Calculated properties

Formula & Space group & Case & Theory & Density of states within about 0.4 eV of the Fermi level [states/eV per atom] \\
\hline
hexagonal Ni2Rh3Hf3B & P-62m & Ni_Hf^{0} center, 27-atom supercell & r2SCAN+rVV10 & 0.459 \\